Calculated properties

Crystal & Space group & Case & Method & Remark & Result \\
\hline
InCr$_4$Se$_8$ & F$\bar{4}$3m & - & time-dependent r2SCAN & - & main peak of electron energy loss by TDDFT 19.2 eV \\
LiBa$_4$CuO$_4$(CO$_3$)$_2$ & I$\bar{4}$2m & wavelength: 170, thickness: 2000, diameter: 50, bias: 3, gap: HSE06, bands: semilocal & HSE06, with r2SCAN's spin-orbit correction & - & calculated band gap in the photodiode 2.75 eV \\
Li$_4$Nb$_2$O$_5$ & Cmmm & double counting: following, bands: r2scan, kelvin: 600, wavelength: 633 & r2SCAN+DMFT at 600 K with no U on the anions, paramagnetic, from the conductivity under 0.5 eV & - & plasma energy of the conductivity under 0.5 eV by DMFT 4.09 eV \\
MgSeO$_4$ & Cmcm & - & HSE06 & - & calculated band gap 5.4 eV \\
V$_2$Mn$_3$Ga & P$\bar{3}$m1 & - & r2SCAN & - & ratio of the second-greatest to the greatest of the three principal plasma energies 0.99; share of sunlight that a flat surface absorbs 48 %; transmittance of daylight through a film 10 nm thick 20 %; plasmonic quality −ε1/ε2 at 633 nm 0.00; reflectance at 633 nm 50 %; contrast of the reflectance between polarisations at 633 nm 4 points \\
MgB$_6$ & Pm$\bar{3}$m & - & r2SCAN & - & density 2.15 g/cm³; energy above competing phases 127 meV/atom; cohesive energy 5.59 eV/atom \\
RhSnS & P2$_1$/c & temperature: 600, bands: hse06, doping: 19 & r2SCAN's bands fitted to HSE06's (with spin-orbit coupling) & - & band gap of the bands used, in HSE06 with spin-orbit coupling, negative for an overlap 0.54 eV \\
(112) TiCuSiAs surface & P4/nmm & - & PBEsol & - & surface energy 1.4 J/m² \\
NaBi$_3$O$_4$Cl$_2$ & Amm2 & - & the Bethe-Salpeter equation for an X-ray absorption spectrum (on r2SCAN's bands) & at one of Cl's 2 sites & cross-section at the first peak of the Cl K edge by the Bethe-Salpeter equation 0.18 Mb \\
Ho3GeSe2 & Immm & - & r2SCAN & - & product of λ and the phonons' mean square energy in r2SCAN, with any correction for spin-orbit coupling 66 meV²; logarithmic mean energy of the phonons that couple in r2SCAN, with any correction for spin-orbit coupling 14.4 meV; thermodynamic critical field at 0 K 0 mT \\
ZnBeO$_2$ & I$\bar{4}$2d & - & HSE06 with spin-orbit coupling where it matters, at 300 K & - & density-of-states mass of the electrons in HSE06 0.39 mₑ \\
Zr$_2$SnGe$_3$ & Pmma & - & the Boltzmann equation for a metal (r2SCAN, scaled by Ziman's formula, with PBEsol's spin-orbit correction) & - & phonon-limited resistivity at 77 K by Ziman's formula in r2SCAN, with any correction for spin-orbit coupling 6.35 μΩ cm \\